Relaxed structures from a DFT study of CoCp2 adsorbed on amorphous Al2O3 with 7.2 OH per nm²

They can include metastable forms and reference structures, such as a clean host or a free molecule. Learned potentials proposed many of the starting structures, and made any amorphous part.

A slab (Al36C10CoH24O61, net moment 1 μB), relaxed in r2SCAN+rVV10 with the first 52 atoms held:
132
Lattice="10.3634 0 0 -0.0736 10.699 0 0 0 33" pbc="T T F"
H 0.559 4.656 5
H 9.607 0.713 5.199
H 5.632 10.403 5.731
O 0.467 5.129 5.829
O 9.748 10.666 5.761
H 9.216 6.821 6.071
O 5.081 10.394 6.52
H 5.85 3.325 6.611
H 1.074 0.032 6.696
O 8.667 6.339 6.703
O 9.895 2.857 6.856
O 7.309 9.059 6.923
O 7.394 1.112 7.008
O 5.21 2.731 7.013
O 2.407 3.369 7.13
Al 9.449 4.684 7.081
Al 1.776 5.05 7.104
O 2.843 6.349 7.106
Al 8.641 10.293 7.097
O 1.708 0.529 7.281
Al 1.059 2.227 7.485
Al 5.694 1.061 7.626
O 7.882 4.029 7.639
O 9.609 8.793 7.656
Al 5.698 9.097 7.78
Al 8.473 2.212 7.85
Al 8.071 7.673 7.858
O 3.776 9.044 8.201
Al 3.864 3.176 8.336
O 0.419 4.942 8.326
O 9.387 0.712 8.424
Al 3.141 7.388 8.432
O 4.031 1.361 8.509
O 6.329 7.542 8.528
Al 2.936 10.63 8.5
O 5.972 10.427 8.972
Al 6.879 4.149 9.114
O 0.801 2.328 9.245
O 5.134 4.168 9.174
Al 10.305 8.272 9.16
O 1.593 7.613 9.329
O 9.011 7.104 9.36
O 7.605 2.534 9.503
O 2.728 4.054 9.619
Al 0.226 0.58 9.739
O 4.096 6.629 9.674
Al 0.954 4.024 9.782
O 1.936 10.629 9.955
O 7.274 5.504 10.122
Al 5.875 6.843 10.183
O 9.971 9.604 10.252
Al 4.009 4.947 10.604
Al 5.89 10.121 10.642
Al 8.892 5.935 10.7
O 10.052 4.547 10.95
Al 8.017 1.816 11.087
Al 1.987 7.268 11.083
O 9.744 1.326 11.211
O 6.373 8.447 11.192
O 4.389 10.527 11.503
O 6.895 0.55 11.573
O 2.474 5.649 11.566
O 5.233 5.973 11.621
O 0.262 7.416 11.658
Al 2.552 10.393 11.69
O 4.512 3.572 11.77
Al 10.093 9.119 11.897
O 2.731 8.53 12.07
O 7.64 3.127 12.178
O 2.312 1.421 12.336
O 8.607 5.923 12.511
O 0.875 10.222 12.533
Al 0.394 1.201 12.713
Al 3.497 2.586 12.835
Al 6.015 3.333 12.777
Al 9.66 4.353 12.803
Al 7.061 8.504 12.873
Al 5.339 0.226 13.048
O 8.812 8.61 12.96
O 0.301 2.915 13.32
Al 2.261 5.351 13.306
Al 5.124 6.141 13.325
O 5.081 1.908 13.48
O 0.542 5.506 13.532
Al 9.95 7.032 13.457
H 1.234 3.248 13.643
O 2.627 3.74 13.802
O 6.485 7.144 13.808
O 6.618 9.99 13.786
O 9.406 0.918 13.937
O 6.041 4.713 13.916
O 3.485 6.562 13.881
Al 2.842 8.333 13.945
O 3.88 9.974 13.916
Al 7.636 5.625 14.095
O 0.969 8.043 14.169
O 8.65 4.133 14.345
Al 8.034 10.659 14.663
Al 9.149 2.506 14.872
O 8.85 6.733 14.943
H 3.898 10.126 14.877
H 0.781 8.43 15.033
H 8.568 7.582 15.344
O 7.621 1.555 15.385
O 2.989 8.579 15.709
H 2.662 1.461 15.809
O 8.501 9.405 15.776
H 6.895 1.81 15.975
H 3.957 3.788 16.085
C 3.59 1.598 16.347
O 10.181 2.512 16.255
H 2.876 7.812 16.271
H 0.371 3.279 16.404
C 4.267 2.854 16.527
H 8.9 9.656 16.61
C 4.3 0.609 17.062
H 3.946 10.269 17.152
C 5.431 2.635 17.309
C 5.395 1.265 17.723
H 6.123 3.387 17.657
H 6.108 0.786 18.378
H 0.812 1.991 18.405
Co 3.644 2.132 18.354
H 2.002 4.388 18.675
C 1.661 2.198 19.041
C 2.317 3.476 19.163
C 2.385 1.276 19.812
H 2.191 0.218 19.895
C 3.402 3.35 20.068
C 3.5 1.972 20.398
H 4.085 4.13 20.364
H 4.255 1.526 21.028

A slab (Al36C10CoH24O61, net moment 1 μB), relaxed in r2SCAN+rVV10 with the first 52 atoms held:
132
Lattice="10.3634 0 0 -0.0736 10.699 0 0 0 33" pbc="T T F"
H 0.559 4.656 5
H 9.607 0.713 5.199
H 5.632 10.403 5.731
O 0.467 5.129 5.829
O 9.748 10.666 5.761
H 9.216 6.821 6.071
O 5.081 10.394 6.52
H 5.85 3.325 6.611
H 1.074 0.032 6.696
O 8.667 6.339 6.703
O 9.895 2.857 6.856
O 7.309 9.059 6.923
O 7.394 1.112 7.008
O 5.21 2.731 7.013
O 2.407 3.369 7.13
Al 9.449 4.684 7.081
Al 1.776 5.05 7.104
O 2.843 6.349 7.106
Al 8.641 10.293 7.097
O 1.708 0.529 7.281
Al 1.059 2.227 7.485
Al 5.694 1.061 7.626
O 7.882 4.029 7.639
O 9.609 8.793 7.656
Al 5.698 9.097 7.78
Al 8.473 2.212 7.85
Al 8.071 7.673 7.858
O 3.776 9.044 8.201
Al 3.864 3.176 8.336
O 0.419 4.942 8.326
O 9.387 0.712 8.424
Al 3.141 7.388 8.432
O 4.031 1.361 8.509
O 6.329 7.542 8.528
Al 2.936 10.63 8.5
O 5.972 10.427 8.972
Al 6.879 4.149 9.114
O 0.801 2.328 9.245
O 5.134 4.168 9.174
Al 10.305 8.272 9.16
O 1.593 7.613 9.329
O 9.011 7.104 9.36
O 7.605 2.534 9.503
O 2.728 4.054 9.619
Al 0.226 0.58 9.739
O 4.096 6.629 9.674
Al 0.954 4.024 9.782
O 1.936 10.629 9.955
O 7.274 5.504 10.122
Al 5.875 6.843 10.183
O 9.971 9.604 10.252
Al 4.009 4.947 10.604
Al 5.888 10.123 10.643
Al 8.895 5.933 10.703
O 10.052 4.54 10.954
Al 8.018 1.816 11.085
Al 1.981 7.268 11.083
O 9.745 1.331 11.208
O 6.368 8.446 11.193
O 4.386 10.525 11.502
O 6.893 0.555 11.572
O 2.474 5.651 11.565
O 5.232 5.97 11.623
O 4.522 3.563 11.746
O 0.254 7.407 11.655
Al 2.546 10.392 11.694
Al 10.087 9.113 11.898
O 2.717 8.533 12.072
O 7.648 3.134 12.174
O 2.301 1.422 12.322
O 8.602 5.909 12.517
O 0.864 10.222 12.542
Al 0.379 1.199 12.715
Al 3.496 2.585 12.8
Al 6.017 3.332 12.76
Al 9.65 4.334 12.811
Al 7.053 8.498 12.875
O 8.804 8.602 12.958
Al 5.327 0.225 13.051
Al 2.259 5.356 13.304
Al 5.118 6.141 13.326
O 0.303 2.904 13.354
O 5.075 1.913 13.47
O 0.538 5.494 13.532
Al 9.942 7.02 13.459
H 1.245 3.246 13.642
O 2.638 3.74 13.772
O 6.481 7.136 13.812
O 6.606 9.984 13.785
O 9.363 0.927 13.913
O 6.033 4.704 13.914
O 3.48 6.573 13.88
O 3.857 10.005 13.908
Al 2.822 8.342 13.951
Al 7.633 5.614 14.102
O 0.955 8.03 14.172
O 8.643 4.115 14.36
Al 8.025 10.648 14.662
Al 9.147 2.493 14.902
O 8.845 6.721 14.946
H 3.823 10.127 14.876
H 0.758 8.434 15.026
O 7.595 1.537 15.407
H 8.57 7.568 15.354
H 2.637 1.896 15.588
H 4.979 3.233 15.697
O 2.971 8.662 15.692
O 8.512 9.396 15.765
H 6.928 1.738 16.07
H 1.199 4.998 16.102
O 10.093 2.4 16.327
H 3.684 6.032 16.367
H 2.787 7.994 16.353
C 3.258 2.009 16.463
C 4.51 2.724 16.526
H 0.546 2.873 16.49
H 8.891 9.65 16.607
C 1.762 5.068 17.023
C 3.081 5.637 17.172
Co 3.145 3.658 17.748
C 2.95 1.557 17.758
C 5.01 2.636 17.851
H 2.059 1.024 18.049
H 5.907 3.102 18.231
C 1.335 4.629 18.29
H 0.406 4.126 18.509
C 3.436 5.597 18.541
C 4 2.002 18.631
H 4.365 5.937 18.971
C 2.4 4.889 19.216
H 4.038 1.835 19.697
H 2.389 4.639 20.267
